Computed values

Task: estimate the r2SCAN+rVV10 result for trigonal NiN₈H₁₂O₆ (P-3c1).
Answer: electric field gradient (EFG) Vzz at nickel nuclei 0.50 ×10²¹ V/m², asymmetry parameter η of the Ni EFG tensor 0.00, Ni NQCC (absolute value) 1.94 MHz, Ni NQR frequency ν_NQR (highest line) 0.971 MHz, electric field gradient (EFG) Vzz at oxygen nuclei 21.5 ×10²¹ V/m² and asymmetry parameter η of the O EFG tensor 0.84

Q: What does r2SCAN+rVV10 give for Rb2LiGdCl6 (Fm-3m)?
A: The electric field gradient (EFG) Vzz at rubidium nuclei is 0.00 ×10²¹ V/m², the electric field gradient (EFG) Vzz at lithium nuclei is 0.00 ×10²¹ V/m², the electric field gradient (EFG) Vzz at gadolinium nuclei is 0.00 ×10²¹ V/m², the electric field gradient (EFG) Vzz at chlorine nuclei is 3.07 ×10²¹ V/m², the asymmetry parameter η of the Cl EFG tensor is 0.00 and the Cl NQCC (absolute value) is 6.06 MHz.

Task: estimate the r2SCAN+rVV10 result for monoclinic Bi₂In₂Cs₂O (C2/m).
Answer: electric field gradient (EFG) Vzz at oxygen nuclei 10.7 ×10²¹ V/m², asymmetry parameter η of the O EFG tensor 0.04, O NQCC (absolute value) 6.64 MHz and O NQR frequency ν_NQR (highest line) 1.99 MHz

Task: estimate the DFT-r2SCAN result for YHf2Co9 (R-3m).
Answer: electric field gradient (EFG) Vzz at yttrium nuclei 5.48 ×10²¹ V/m², asymmetry parameter η of the Y EFG tensor 0.00, electric field gradient (EFG) Vzz at hafnium nuclei 6.42 ×10²¹ V/m², asymmetry parameter η of the Hf EFG tensor 0.00, Hf NQCC (absolute value) 523 MHz and Hf NQR frequency ν_NQR (highest line) 112 MHz

Q: What does r2SCAN+U+rVV10 give for monoclinic VCoTlCl₆ (C2)?
A: The electric field gradient (EFG) Vzz at thallium nuclei is -6.31 ×10²¹ V/m², the asymmetry parameter η of the Tl EFG tensor is 0.16, the electric field gradient (EFG) Vzz at cobalt nuclei is 8.00 ×10²¹ V/m², the asymmetry parameter η of the Co EFG tensor is 0.37, the Co NQCC (absolute value) is 81.3 MHz and the Co NQR frequency ν_NQR (highest line) is 17.2 MHz.

Q: What does r2SCAN+U give for trigonal NiZn₂Tl₃F₉ (P-3m1)?
A: The electric field gradient (EFG) Vzz at zinc nuclei is -0.02 ×10²¹ V/m², the asymmetry parameter η of the Zn EFG tensor is 0.38, the Zn NQCC (absolute value) is 0.060 MHz, the Zn NQR frequency ν_NQR (highest line) is 0.018 MHz, the electric field gradient (EFG) Vzz at nickel nuclei is 0.01 ×10²¹ V/m² and the asymmetry parameter η of the Ni EFG tensor is 0.24.

Q: What does r2SCAN+U+rVV10 give for trigonal MnTlAsI₆ (P312)?
A: The electric field gradient (EFG) Vzz at arsenic nuclei is 0.093 ×10²¹ V/m², the asymmetry parameter η of the As EFG tensor is 0.11, the As NQCC (absolute value) is 0.703 MHz, the As NQR frequency ν_NQR (highest line) is 0.352 MHz, the electric field gradient (EFG) Vzz at iodine nuclei is 40.4 ×10²¹ V/m² and the asymmetry parameter η of the I EFG tensor is 0.85.

Task: estimate the DFT-r2SCAN result for monoclinic NbYbLa₂O₆ (P2₁/c).
Answer: electric field gradient (EFG) Vzz at lanthanum nuclei -13.0 ×10²¹ V/m², asymmetry parameter η of the La EFG tensor 0.29, La NQCC (absolute value) 64.6 MHz, La NQR frequency ν_NQR (highest line) 13.7 MHz, electric field gradient (EFG) Vzz at niobium nuclei -9.84 ×10²¹ V/m² and asymmetry parameter η of the Nb EFG tensor 0.06